First-principles data

At the MACE-MPA-0 (machine-learned potential) level, Pd3TeS3Se2 (space group #8) shows an E_form of -0.22 eV/atom.

According to LDA, Y4Se3SCl4 (space group Fmm2) (remark: doubtful) has a hole effective mass m_h* harmonically averaged over directions of 0.720 m0.

According to HSE06, W3Zn2CdIn6 (space group #69) has a calculated electronic band gap of 0.00 eV.

According to OFR2, Ta4GeP3 (space group C2) has an E_form of -0.72 eV/atom.

According to HSE06, Co2NiAl (space group #123) (pressurized to 3 GPa) has an electronic DOS in a window of about ±0.2 eV centered on the Fermi energy of 0.262 states/eV per atom, a spin polarisation of the electronic states near the Fermi level of 0.74 % and a max. atomic spin moment m_s of 1.970 Bohr magnetons.

According to optB86b-vdW, LuHAt2 (space group #194) has a calculated lowest direct bandgap of 2.592 eV.

According to GGA-PBEsol, Pb5S2Se2Te (space group R3m) has a calculated lowest direct bandgap of 0.290 eV.

According to GGA-PBEsol, Lu2Mn3Fe (space group #166) has a net magnetization of 0.45 μB per atom.